Relaxed structures from a DFT study of the reaction Si2Cl6 → SiCl3* + SiCl3* (dissociative adsorption; SiCl3 = trichlorosilyl) on bare wurtzite ZnO(10-10)

They can include metastable forms and reference structures, such as a clean host or a free molecule. Learned potentials proposed many of the starting structures, and made any amorphous part.

A slab (Cl6O64Si2Zn64), relaxed in r2SCAN+rVV10 with the first 64 atoms held:
136
Lattice="12.9027 0 0 0 10.3924 0 0 0 27.5" pbc="T T F"
O 1.611 1.972 6
O 4.837 1.972 6
O 8.062 1.972 6
O 11.288 1.972 6
O 1.611 7.168 6
O 4.837 7.168 6
O 8.062 7.168 6
O 11.288 7.168 6
Zn 1.607 0.163 6.344
Zn 4.833 0.163 6.344
Zn 8.059 0.163 6.344
Zn 11.284 0.163 6.344
Zn 1.607 5.359 6.344
Zn 4.833 5.359 6.344
Zn 8.059 5.359 6.344
Zn 11.284 5.359 6.344
Zn 3.224 2.578 6.815
Zn 6.45 2.578 6.815
Zn 9.675 2.578 6.815
Zn 12.901 2.578 6.815
Zn 3.224 7.774 6.815
Zn 6.45 7.774 6.815
Zn 9.675 7.774 6.815
Zn 12.901 7.774 6.815
O 3.22 4.541 6.964
O 6.446 4.541 6.964
O 9.671 4.541 6.964
O 12.897 4.541 6.964
O 3.22 9.737 6.964
O 6.446 9.737 6.964
O 9.671 9.737 6.964
O 12.897 9.737 6.964
O 0.003 1.941 8.765
O 3.228 1.941 8.765
O 6.454 1.941 8.765
O 9.68 1.941 8.765
O 0.003 7.137 8.765
O 3.228 7.137 8.765
O 6.454 7.137 8.765
O 9.68 7.137 8.765
Zn -0.001 5.179 8.878
Zn 3.225 5.179 8.878
Zn 6.45 5.179 8.878
Zn 9.676 5.179 8.878
Zn -0.001 10.376 8.878
Zn 3.225 10.376 8.878
Zn 6.45 10.376 8.878
Zn 9.676 10.376 8.878
Zn 1.616 2.556 9.675
Zn 4.841 2.556 9.675
Zn 8.067 2.556 9.675
Zn 11.293 2.556 9.675
Zn 1.616 7.752 9.675
Zn 4.841 7.752 9.675
Zn 8.067 7.752 9.675
Zn 11.293 7.752 9.675
O 1.612 4.53 9.758
O 4.838 4.53 9.758
O 8.064 4.53 9.758
O 11.289 4.53 9.758
O 1.612 9.726 9.758
O 4.838 9.726 9.758
O 8.064 9.726 9.758
O 11.289 9.726 9.758
O 8.064 1.92 11.548
O 11.302 1.938 11.543
O 1.592 1.931 11.573
O 4.837 1.93 11.569
Zn 1.631 5.163 11.63
Zn 4.835 5.154 11.642
Zn 8.034 5.171 11.625
Zn 11.302 5.17 11.629
O 1.606 7.14 11.564
O 4.834 7.132 11.566
O 8.073 7.149 11.57
O 11.303 7.144 11.563
Zn 4.852 10.346 11.645
Zn 8.081 10.343 11.649
Zn 1.616 10.351 11.636
Zn 11.277 10.373 11.616
Zn 6.461 2.568 12.45
Zn 9.688 2.618 12.398
Zn 6.448 7.772 12.449
Zn 3.214 2.571 12.452
Zn 12.881 2.593 12.481
O 0.015 4.547 12.516
O 3.227 4.53 12.55
O 6.446 4.529 12.549
O 9.662 4.57 12.493
Zn 0.005 7.773 12.481
Zn 3.213 7.772 12.466
Zn 9.697 7.762 12.462
O 3.229 9.733 12.54
O 6.469 9.733 12.566
O 9.711 9.725 12.598
O 12.87 9.74 12.551
O 9.696 1.927 14.235
O 3.204 1.928 14.371
O 6.475 1.93 14.368
O 12.841 1.927 14.383
Zn 0.021 5.168 14.443
Zn 9.647 5.158 14.424
O 3.226 7.115 14.362
O 6.454 7.117 14.362
O 0.002 7.173 14.375
O 9.686 7.168 14.38
Zn 0.08 10.389 14.398
Zn 9.632 0.015 14.464
Zn 3.223 5.146 14.502
Zn 6.444 5.144 14.504
Zn 3.233 10.348 14.492
Zn 6.471 10.361 14.52
Zn 1.575 2.718 15.02
Zn 4.84 2.723 14.973
Zn 8.121 2.723 14.984
Zn 4.833 7.933 14.973
Zn 8.047 7.93 15.003
Zn 11.246 2.71 15.22
O 11.281 4.569 15.158
Zn 11.292 7.683 15.241
Zn 1.637 7.856 15.169
O 1.603 9.724 15.246
O 1.601 4.544 15.305
O 4.835 4.536 15.315
O 8.071 4.545 15.295
O 4.85 9.746 15.309
O 8.101 9.744 15.343
O 11.34 9.706 15.642
Cl 10.395 1.742 17.145
Si 11.535 10.066 17.257
Cl 11.437 6.47 17.387
Cl 1.645 7.431 17.603
Cl 0.307 0.815 17.821
Si 12.594 8.083 18.115
Cl 9.917 9.453 18.445
Cl 12.633 7.962 20.144

A slab (Cl6O64Si2Zn64), relaxed in r2SCAN+rVV10 with the first 64 atoms held:
136
Lattice="12.9027 0 0 0 10.3924 0 0 0 27.5" pbc="T T F"
O 1.611 1.972 6
O 4.837 1.972 6
O 8.062 1.972 6
O 11.288 1.972 6
O 1.611 7.168 6
O 4.837 7.168 6
O 8.062 7.168 6
O 11.288 7.168 6
Zn 1.607 0.163 6.344
Zn 4.833 0.163 6.344
Zn 8.059 0.163 6.344
Zn 11.284 0.163 6.344
Zn 1.607 5.359 6.344
Zn 4.833 5.359 6.344
Zn 8.059 5.359 6.344
Zn 11.284 5.359 6.344
Zn 3.224 2.578 6.815
Zn 6.45 2.578 6.815
Zn 9.676 2.578 6.815
Zn 12.901 2.578 6.815
Zn 3.224 7.774 6.815
Zn 6.45 7.774 6.815
Zn 9.676 7.774 6.815
Zn 12.901 7.774 6.815
O 3.22 4.541 6.964
O 6.446 4.541 6.964
O 9.672 4.541 6.964
O 12.897 4.541 6.964
O 3.22 9.737 6.964
O 6.446 9.737 6.964
O 9.672 9.737 6.964
O 12.897 9.737 6.964
O 0.003 1.941 8.765
O 3.228 1.941 8.765
O 6.454 1.941 8.765
O 9.68 1.941 8.765
O 0.003 7.137 8.765
O 3.228 7.137 8.765
O 6.454 7.137 8.765
O 9.68 7.137 8.765
Zn -0.001 5.179 8.878
Zn 3.225 5.179 8.878
Zn 6.45 5.179 8.878
Zn 9.676 5.179 8.878
Zn -0.001 10.376 8.878
Zn 3.225 10.376 8.878
Zn 6.45 10.376 8.878
Zn 9.676 10.376 8.878
Zn 1.616 2.556 9.675
Zn 4.841 2.556 9.675
Zn 8.067 2.556 9.675
Zn 11.293 2.556 9.675
Zn 1.616 7.752 9.675
Zn 4.841 7.752 9.675
Zn 8.067 7.752 9.675
Zn 11.293 7.752 9.675
O 1.612 4.53 9.758
O 4.838 4.53 9.758
O 8.064 4.53 9.758
O 11.289 4.53 9.758
O 1.612 9.726 9.758
O 4.838 9.726 9.758
O 8.064 9.726 9.758
O 11.289 9.726 9.758
O 1.613 1.931 11.557
O 4.848 1.935 11.561
O 8.078 1.93 11.564
O 11.292 1.932 11.553
Zn 1.61 5.16 11.641
Zn 4.839 5.151 11.643
Zn 8.067 5.152 11.641
Zn 11.289 5.152 11.641
O 1.602 7.134 11.564
O 4.831 7.126 11.558
O 8.065 7.128 11.557
O 11.293 7.125 11.552
Zn 1.601 10.348 11.647
Zn 8.075 10.349 11.644
Zn 4.838 10.354 11.635
Zn 11.296 10.355 11.635
Zn 3.228 2.586 12.428
Zn 6.465 2.576 12.442
Zn 12.898 2.592 12.434
Zn 3.218 7.774 12.442
Zn 6.447 7.776 12.428
Zn 9.686 7.78 12.429
Zn 9.692 2.569 12.463
O 9.677 4.528 12.547
Zn 12.89 7.77 12.46
O 3.227 9.732 12.54
O 6.452 9.733 12.54
O 3.223 4.544 12.553
O 6.453 4.534 12.551
O 0 4.55 12.557
O 9.692 9.739 12.564
O 12.891 9.731 12.568
O 12.898 1.943 14.321
O 3.242 1.95 14.34
O 6.43 7.126 14.338
O 9.684 7.132 14.318
O 6.472 1.943 14.363
O 9.706 1.932 14.374
O 3.208 7.142 14.361
O 12.881 7.151 14.375
Zn 3.218 5.175 14.505
Zn 6.452 5.163 14.498
Zn 9.688 5.166 14.481
Zn 12.895 5.179 14.51
Zn 3.238 10.38 14.477
Zn 6.452 10.368 14.483
Zn 9.7 10.356 14.507
Zn 12.876 10.375 14.504
Zn 1.612 2.749 14.939
Zn 8.059 7.921 14.928
Zn 4.853 2.764 14.965
Zn 8.093 2.756 14.986
Zn 1.596 7.972 14.976
Zn 4.828 7.959 14.961
Zn 11.309 2.737 15.077
Zn 11.268 7.924 15.075
O 1.606 4.554 15.318
O 4.836 4.571 15.321
O 8.072 4.571 15.316
O 11.286 4.572 15.332
O 8.065 9.729 15.269
O 1.617 9.793 15.279
O 4.841 9.767 15.316
O 11.294 9.768 15.429
Cl 12.235 1.788 17.456
Cl 10.492 7.316 17.502
Cl 9.054 0.774 17.72
Cl 0.661 8.506 17.956
Si 10.925 0.548 18.449
Si 11.631 8.689 18.545
Cl 10.955 1.209 20.379
Cl 11.474 8.101 20.487

A slab (Cl6O64Si2Zn64), relaxed in r2SCAN+rVV10 with the first 64 atoms held:
136
Lattice="12.9027 0 0 0 10.3924 0 0 0 27.5" pbc="T T F"
O 1.611 1.972 6
O 4.837 1.972 6
O 8.062 1.972 6
O 11.288 1.972 6
O 1.611 7.168 6
O 4.837 7.168 6
O 8.062 7.168 6
O 11.288 7.168 6
Zn 1.607 0.163 6.344
Zn 4.833 0.163 6.344
Zn 8.059 0.163 6.344
Zn 11.284 0.163 6.344
Zn 1.607 5.359 6.344
Zn 4.833 5.359 6.344
Zn 8.059 5.359 6.344
Zn 11.284 5.359 6.344
Zn 3.224 2.578 6.815
Zn 6.45 2.578 6.815
Zn 9.675 2.578 6.815
Zn 12.901 2.578 6.815
Zn 3.224 7.774 6.815
Zn 6.45 7.774 6.815
Zn 9.675 7.774 6.815
Zn 12.901 7.774 6.815
O 3.22 4.541 6.964
O 6.446 4.541 6.964
O 9.671 4.541 6.964
O 12.897 4.541 6.964
O 3.22 9.737 6.964
O 6.446 9.737 6.964
O 9.671 9.737 6.964
O 12.897 9.737 6.964
O 0.003 1.941 8.765
O 3.228 1.941 8.765
O 6.454 1.941 8.765
O 9.68 1.941 8.765
O 0.003 7.137 8.765
O 3.228 7.137 8.765
O 6.454 7.137 8.765
O 9.68 7.137 8.765
Zn -0.001 5.179 8.878
Zn 3.225 5.179 8.878
Zn 6.45 5.179 8.878
Zn 9.676 5.179 8.878
Zn -0.001 10.376 8.878
Zn 3.225 10.376 8.878
Zn 6.45 10.376 8.878
Zn 9.676 10.376 8.878
Zn 1.616 2.556 9.675
Zn 4.841 2.556 9.675
Zn 8.067 2.556 9.675
Zn 11.293 2.556 9.675
Zn 1.616 7.752 9.675
Zn 4.841 7.752 9.675
Zn 8.067 7.752 9.675
Zn 11.293 7.752 9.675
O 1.612 4.53 9.758
O 4.838 4.53 9.758
O 8.064 4.53 9.758
O 11.289 4.53 9.758
O 1.612 9.726 9.758
O 4.838 9.726 9.758
O 8.064 9.726 9.758
O 11.289 9.726 9.758
O 11.294 1.929 11.545
O 1.623 1.922 11.554
O 4.846 1.938 11.561
O 8.08 1.92 11.567
Zn 1.648 5.206 11.608
Zn 4.84 5.166 11.643
Zn 8.035 5.185 11.617
Zn 11.278 5.189 11.613
O 4.836 7.142 11.577
O 1.564 7.176 11.601
O 8.089 7.155 11.573
O 11.276 7.153 11.569
Zn 1.617 10.338 11.636
Zn 8.073 10.336 11.645
Zn 4.843 10.352 11.642
Zn 11.294 10.358 11.611
Zn 0.002 2.61 12.394
Zn 3.23 2.591 12.437
Zn 6.467 2.579 12.446
Zn 9.697 2.552 12.465
O 6.448 4.54 12.549
O 9.663 4.509 12.457
O 0.017 4.566 12.464
Zn 3.213 7.779 12.464
Zn 6.474 7.772 12.482
Zn 9.694 7.785 12.546
O 3.226 9.739 12.55
O 6.455 9.733 12.538
O 3.221 4.553 12.556
Zn 12.831 7.757 12.568
O 12.884 9.73 12.555
O 9.714 9.762 12.576
O 3.242 1.942 14.349
O 12.879 2.011 14.286
Zn 0.12 5.174 14.341
Zn 9.553 5.158 14.315
Zn 0.059 0.052 14.37
O 6.461 1.91 14.352
O 9.764 1.966 14.404
O 9.685 7.141 14.388
O 3.167 7.161 14.393
O 6.468 7.154 14.383
Zn 3.227 5.188 14.513
Zn 6.444 5.192 14.505
O 12.801 7.163 14.499
Zn 6.466 10.323 14.492
Zn 3.249 10.365 14.493
Zn 9.664 10.372 14.453
Zn 1.621 2.73 14.966
Zn 8.084 2.688 14.989
Zn 4.864 2.757 14.966
Zn 4.83 7.928 14.98
Zn 1.539 7.974 15.035
Zn 11.327 2.865 15.128
O 11.294 4.748 15.119
Zn 8.096 7.871 15.239
O 1.613 4.546 15.317
O 8.053 4.511 15.262
O 4.835 4.566 15.315
O 4.845 9.745 15.316
O 1.595 9.811 15.278
O 8.099 9.752 15.271
O 11.353 10.029 15.535
Zn 11.216 6.858 15.647
Si 11.516 10.356 17.085
Cl 12.21 1.931 17.335
Cl 8.079 7.066 17.521
Si 10.138 6.414 17.736
Cl 12.889 9.192 18.01
Cl 9.898 4.385 18.064
Cl 9.757 10.316 18.07
Cl 10.613 7.129 19.606

A slab (Cl6O64Si2Zn64), relaxed in r2SCAN+rVV10 with the first 64 atoms held:
136
Lattice="12.9027 0 0 0 10.3924 0 0 0 27.5" pbc="T T F"
O 1.611 1.972 6
O 4.837 1.972 6
O 8.062 1.972 6
O 11.288 1.972 6
O 1.611 7.168 6
O 4.837 7.168 6
O 8.062 7.168 6
O 11.288 7.168 6
Zn 1.607 0.163 6.344
Zn 4.833 0.163 6.344
Zn 8.059 0.163 6.344
Zn 11.284 0.163 6.344
Zn 1.607 5.359 6.344
Zn 4.833 5.359 6.344
Zn 8.059 5.359 6.344
Zn 11.284 5.359 6.344
Zn 3.224 2.578 6.815
Zn 6.45 2.578 6.815
Zn 9.675 2.578 6.815
Zn 12.901 2.578 6.815
Zn 3.224 7.774 6.815
Zn 6.45 7.774 6.815
Zn 9.675 7.774 6.815
Zn 12.901 7.774 6.815
O 3.22 4.541 6.964
O 6.446 4.541 6.964
O 9.671 4.541 6.964
O 12.897 4.541 6.964
O 3.22 9.737 6.964
O 6.446 9.737 6.964
O 9.671 9.737 6.964
O 12.897 9.737 6.964
O 0.003 1.941 8.765
O 3.228 1.941 8.765
O 6.454 1.941 8.765
O 9.68 1.941 8.765
O 0.003 7.137 8.765
O 3.228 7.137 8.765
O 6.454 7.137 8.765
O 9.68 7.137 8.765
Zn -0.001 5.179 8.878
Zn 3.225 5.179 8.878
Zn 6.45 5.179 8.878
Zn 9.676 5.179 8.878
Zn -0.001 10.376 8.878
Zn 3.225 10.376 8.878
Zn 6.45 10.376 8.878
Zn 9.676 10.376 8.878
Zn 1.616 2.556 9.675
Zn 4.841 2.556 9.675
Zn 8.067 2.556 9.675
Zn 11.293 2.556 9.675
Zn 1.616 7.752 9.675
Zn 4.841 7.752 9.675
Zn 8.067 7.752 9.675
Zn 11.293 7.752 9.675
O 1.612 4.53 9.758
O 4.838 4.53 9.758
O 8.064 4.53 9.758
O 11.289 4.53 9.758
O 1.612 9.726 9.758
O 4.838 9.726 9.758
O 8.064 9.726 9.758
O 11.289 9.726 9.758
O 1.584 1.936 11.588
O 4.84 1.946 11.573
O 8.077 1.922 11.564
O 11.277 1.931 11.554
Zn 1.652 5.187 11.605
Zn 4.831 5.153 11.64
Zn 8.033 5.182 11.612
Zn 11.3 5.178 11.612
O 4.845 7.132 11.566
O 1.607 7.159 11.564
O 8.097 7.16 11.581
O 11.288 7.151 11.562
Zn 8.072 10.346 11.647
Zn 1.618 10.358 11.635
Zn 4.846 10.362 11.644
Zn 11.269 10.368 11.614
Zn 3.214 2.585 12.449
O 0.028 4.504 12.429
O 9.671 4.523 12.427
Zn 6.479 2.578 12.47
Zn 9.683 2.56 12.506
Zn 12.851 2.552 12.504
O 6.443 4.542 12.531
Zn 3.231 7.776 12.451
Zn 6.464 7.774 12.454
Zn 9.714 7.788 12.52
Zn 12.881 7.808 12.463
O 3.225 9.737 12.549
O 3.221 4.547 12.566
O 6.456 9.733 12.555
O 9.7 9.755 12.606
O 12.877 9.78 12.569
Zn 0.193 5.078 14.284
Zn 9.551 5.08 14.297
O 0.062 7.09 14.288
Zn 0.016 0.085 14.411
O 3.207 1.935 14.367
O 6.455 1.928 14.366
O 9.743 2.008 14.402
O 3.221 7.142 14.371
O 6.471 7.137 14.37
O 9.686 7.12 14.4
Zn 9.651 0.06 14.474
O 12.756 2.048 14.478
Zn 3.233 5.171 14.523
Zn 6.437 5.157 14.482
Zn 3.236 10.36 14.495
Zn 6.453 10.36 14.505
Zn 1.583 2.687 15.027
Zn 4.843 2.743 14.975
Zn 4.851 7.937 14.98
Zn 8.09 7.941 15.015
Zn 1.594 7.973 14.963
O 11.331 4.83 15.072
Zn 8.061 2.629 15.214
O 8.046 4.51 15.218
O 4.839 4.554 15.324
Zn 11.339 6.815 15.315
O 1.57 9.795 15.268
O 4.838 9.75 15.322
O 8.092 9.766 15.307
O 1.639 4.513 15.351
Zn 11.218 2.877 15.5
O 11.322 9.843 15.51
Si 11.542 9.608 17.066
Cl 12.294 7.646 17.354
Cl 8.22 2.271 17.597
Si 10.192 3.207 17.663
Cl 0.025 0.417 17.909
Cl 9.741 5.222 17.951
Cl 9.838 9.602 18.137
Cl 10.83 2.622 19.536

A slab (Cl6O64Si2Zn64), relaxed in r2SCAN+rVV10 with the first 64 atoms held:
136
Lattice="12.9027 0 0 0 10.3924 0 0 0 27.5" pbc="T T F"
O 1.611 1.972 6
O 4.837 1.972 6
O 8.062 1.972 6
O 11.288 1.972 6
O 1.611 7.168 6
O 4.837 7.168 6
O 8.062 7.168 6
O 11.288 7.168 6
Zn 1.607 0.163 6.344
Zn 4.833 0.163 6.344
Zn 8.059 0.163 6.344
Zn 11.284 0.163 6.344
Zn 1.607 5.359 6.344
Zn 4.833 5.359 6.344
Zn 8.059 5.359 6.344
Zn 11.284 5.359 6.344
Zn 3.224 2.578 6.815
Zn 6.45 2.578 6.815
Zn 9.676 2.578 6.815
Zn 12.901 2.578 6.815
Zn 3.224 7.774 6.815
Zn 6.45 7.774 6.815
Zn 9.676 7.774 6.815
Zn 12.901 7.774 6.815
O 3.22 4.541 6.964
O 6.446 4.541 6.964
O 9.672 4.541 6.964
O 12.897 4.541 6.964
O 3.22 9.737 6.964
O 6.446 9.737 6.964
O 9.672 9.737 6.964
O 12.897 9.737 6.964
O 0.003 1.941 8.765
O 3.228 1.941 8.765
O 6.454 1.941 8.765
O 9.68 1.941 8.765
O 0.003 7.137 8.765
O 3.228 7.137 8.765
O 6.454 7.137 8.765
O 9.68 7.137 8.765
Zn -0.001 5.179 8.878
Zn 3.225 5.179 8.878
Zn 6.45 5.179 8.878
Zn 9.676 5.179 8.878
Zn -0.001 10.376 8.878
Zn 3.225 10.376 8.878
Zn 6.45 10.376 8.878
Zn 9.676 10.376 8.878
Zn 1.616 2.556 9.675
Zn 4.841 2.556 9.675
Zn 8.067 2.556 9.675
Zn 11.293 2.556 9.675
Zn 1.616 7.752 9.675
Zn 4.841 7.752 9.675
Zn 8.067 7.752 9.675
Zn 11.293 7.752 9.675
O 1.612 4.53 9.758
O 4.838 4.53 9.758
O 8.064 4.53 9.758
O 11.289 4.53 9.758
O 1.612 9.726 9.758
O 4.838 9.726 9.758
O 8.064 9.726 9.758
O 11.289 9.726 9.758
O 11.288 1.929 11.544
O 1.601 1.92 11.567
O 4.835 1.938 11.561
O 8.058 1.922 11.554
Zn 1.643 5.185 11.617
Zn 4.838 5.166 11.644
Zn 8.029 5.205 11.608
Zn 11.303 5.19 11.614
O 4.844 7.142 11.578
O 1.591 7.155 11.573
O 8.115 7.175 11.601
O 11.307 7.153 11.569
Zn 1.606 10.335 11.645
Zn 8.063 10.338 11.636
Zn 4.835 10.352 11.642
Zn 11.287 10.357 11.611
Zn 3.214 2.579 12.446
Zn 6.45 2.59 12.437
Zn 9.679 2.611 12.393
Zn 12.887 2.55 12.464
O 0.015 4.507 12.456
O 3.23 4.54 12.549
O 9.661 4.567 12.464
Zn 3.206 7.771 12.483
Zn 6.467 7.779 12.465
Zn 12.889 7.786 12.546
O 3.224 9.733 12.539
O 6.452 9.739 12.549
O 6.456 4.553 12.556
Zn 9.751 7.755 12.568
O 9.697 9.727 12.554
O 12.868 9.763 12.576
O 6.438 1.94 14.348
O 9.708 2.01 14.284
Zn 0.126 5.158 14.313
Zn 9.555 5.173 14.343
Zn 9.622 0.052 14.368
O 3.222 1.91 14.353
O 12.82 1.966 14.403
O 12.896 7.14 14.388
O 3.211 7.153 14.383
O 6.515 7.161 14.394
Zn 3.233 5.191 14.504
Zn 6.453 5.188 14.513
O 9.78 7.162 14.499
Zn 3.215 10.322 14.493
Zn 0.016 10.372 14.453
Zn 6.428 10.364 14.492
Zn 1.599 2.687 14.987
Zn 8.061 2.723 14.967
Zn 4.819 2.759 14.967
Zn 4.85 7.923 14.981
Zn 8.142 7.979 15.036
Zn 11.258 2.865 15.126
O 11.287 4.748 15.119
Zn 1.583 7.871 15.24
O 1.624 4.51 15.262
O 8.065 4.54 15.317
O 4.844 4.569 15.314
O 4.835 9.741 15.316
O 1.582 9.752 15.27
O 8.085 9.816 15.278
O 11.23 10.028 15.533
Zn 11.365 6.856 15.647
Si 11.068 10.354 17.084
Cl 10.37 1.927 17.334
Cl 1.6 7.063 17.52
Si 12.443 6.412 17.735
Cl 9.696 9.188 18.007
Cl 12.681 4.382 18.064
Cl 12.828 10.317 18.066
Cl 11.97 7.127 19.605
